Simulation summary

We ran r2SCAN with spin–orbit coupling on SrPt2As2 [P21/c] (r2SCAN structure, axes b < c < a) and found that its mean Fermi velocity v_F is 3.28 ×10⁵ m/s.
We ran GGA-PBEsol on ScNi [Pm-3m] (r2SCAN structure) and found that its mean Fermi velocity v_F is 6.00 ×10⁵ m/s.
We ran r2SCAN with spin–orbit coupling on Ni2GeP [No. 57] (DFT structure at the r2SCAN level, a axis longest and c shortest) and found that its mean Fermi velocity v_F is 6.19 ×10⁵ m/s.
We ran LAK on LaIrP [No. 109] (r2SCAN-optimized geometry) and found that its mean Fermi velocity v_F is 4.19 ×10⁵ m/s.
When Lu4Ni13C4 [No. 65] (r²SCAN geometry, c < a < b setting) is calculated with HSE06 hybrid DFT, the mean Fermi velocity v_F is 3.17 ×10⁵ m/s.
We ran LAK on CaPdSn [No. 62] (relaxed using the r2SCAN functional, b the shortest axis and c the longest) and found that its mean Fermi velocity v_F is 6.42 ×10⁵ m/s.
When SrPd3O4 [Pm-3n] (r2SCAN structure) is calculated with LAK (remark: it has a gap, or nearly one, in some functional, so may be no metal), the mean Fermi velocity v_F is 1.97 ×10⁵ m/s.
When BaGe3 [No. 194] (r2SCAN-optimized geometry) is calculated with HSE06 hybrid DFT, the mean Fermi velocity v_F is 12.6 ×10⁵ m/s.
When YPd3S4 [No. 223] (r2SCAN-optimized geometry) is calculated with LAK, the mean Fermi velocity v_F is 3.53 ×10⁵ m/s.
When LaPdSn [P-62m] (r2SCAN structure) is calculated with GGA-PBEsol, the mean Fermi velocity v_F is 3.90 ×10⁵ m/s.
We ran r2SCAN with spin–orbit coupling on LuAgPb [No. 189] (r2SCAN-optimized geometry) and found that its mean Fermi velocity v_F is 4.19 ×10⁵ m/s.
When CaBe2Ge2 [P4/nmm] (r2SCAN structure) is calculated with r2SCAN with spin–orbit coupling, the mean Fermi velocity v_F is 12.4 ×10⁵ m/s.
We ran r2SCAN with spin–orbit coupling on InBi [P4/nmm] (r2SCAN structure) (remark: without dispersion, so weakly bound layers or chains may lie too far apart) and found that its mean Fermi velocity v_F is 5.73 ×10⁵ m/s.
When LuTl3 [No. 221] (r2SCAN-optimized geometry) is calculated with GGA-PBEsol, the mean Fermi velocity v_F is 9.79 ×10⁵ m/s.
We ran HSE06 hybrid DFT on Ti5Ge3 [P63/mcm] (r2SCAN structure) and found that its mean Fermi velocity v_F is 3.63 ×10⁵ m/s.
We ran r2SCAN meta-GGA on FeB-type titanium monosilicide (r2SCAN-optimized geometry with lattice parameters b < c < a) and found that its mean Fermi velocity v_F is 3.92 ×10⁵ m/s.
When Rh2MoO6 [No. 136] (r2SCAN-optimized geometry) is calculated with r2SCAN with spin–orbit coupling (remark: it has a gap, or nearly one, in some functional, so may be no metal), the mean Fermi velocity v_F is 1.67 ×10⁵ m/s.
When K2Hg7 [No. 164] (r2SCAN-optimized geometry) is calculated with r2SCAN meta-GGA, the mean Fermi velocity v_F is 7.77 ×10⁵ m/s.
When ZrCuGe [No. 62] (relaxed using the r2SCAN functional, b the shortest axis and c the longest) is calculated with r2SCAN meta-GGA, the mean Fermi velocity v_F is 3.98 ×10⁵ m/s.
We ran HSE06 hybrid DFT on SnNbS2 [No. 194] (r2SCAN-optimized geometry) and found that its mean Fermi velocity v_F is 10.3 ×10⁵ m/s.
We ran r2SCAN with spin–orbit coupling on filled beta-Mn-type Mo3Ni2N (r2SCAN-optimized geometry) and found that its mean Fermi velocity v_F is 1.88 ×10⁵ m/s.
When C11b Zr2Cu (r2SCAN-optimized geometry) is calculated with r2SCAN with spin–orbit coupling (remark: the lattice has imaginary phonons at 295 K in one or more functionals), the mean Fermi velocity v_F is 4.84 ×10⁵ m/s.
When SrNiSi3 [No. 107] (r2SCAN-optimized geometry) is calculated with LAK, the mean Fermi velocity v_F is 7.26 ×10⁵ m/s.
We ran HSE06 hybrid DFT on SrIrIn2 [No. 63] (r²SCAN meta-GGA geometry, axes labelled b, c, a from longest to shortest) and found that its mean Fermi velocity v_F is 7.15 ×10⁵ m/s.